Computed values

Compound & Space group & System & Functional & Remark & Result \\
\hline
Al$_3$Ni$_5$ & Cmmm, #65 & rearranged configuration of N initially on the Al site, begun on the 4j Al site, with the a axis shorter than b & PBEsol + defect scattering theory & not checked against measurements; a host atom left its site as it relaxed & Tr(Δρ$_0$)/(3c) (c → 0) 47.2 μΩ cm per at.% \\
NiSi$_2$ & Fm$\bar{3}$m, #225 & Cl at a vacancy of Si near Si on Ni's site & RPBE + defect scattering theory & not checked against measurements; the real crystal may never be dilute in its defects & specific residual resistivity (dilute limit) 32.7 μΩ cm per at.% \\
RuAl & Pm-3m & H at a vacancy of Ru near Ru on Al's site & PBEsol + defect scattering theory & not checked against measurements; it's magnetic in only some functionals & specific residual resistivity (dilute limit) 13.5 μΩ cm per at.% \\
ScAl$_2$ & Fd$\bar{3}$m, #227 & vacancy–carbon complex (V$_\text{Sc}$–C$_\text{i}$) & PBEsol + defect scattering theory & not checked against measurements; a host atom left its site as it relaxed; only metastable, as the same atoms are lower as a pair & specific residual resistivity (dilute limit) 58.5 μΩ cm per at.% \\
AlLi & Fd$\bar{3}$m, #227 & rearranged configuration of O initially on the Li site & RPBE + defect scattering theory & not checked against measurements; a host atom left its site as it relaxed & specific residual resistivity (dilute limit) 75.4 μΩ cm per at.% \\
CoSi$_2$ & Fm$\bar{3}$m, #225 & vacancy–niobium complex (V$_\text{Co}$–Nb$_\text{i}$), in a hole beside the vacant site & r2SCAN + defect scattering theory & not checked against measurements & specific residual resistivity (dilute limit) 20.1 μΩ cm per at.% \\
Zr3Al & Pm-3m & interstitial O next to a vacancy of Al & LAK + defect scattering theory & not checked against measurements & specific residual resistivity (dilute limit) 17.1 μΩ cm per at.% \\
ReAl$_6$ & Cmcm, #63 & interstitial chlorine atom (Cl$_\text{i}$) & LAK + defect scattering theory & not checked against measurements; only the initial slope, as a whole at.% may add far less; a host atom left its site as it relaxed & Tr(Δρ$_0$)/(3c) (c → 0) 42.4 μΩ cm per at.% \\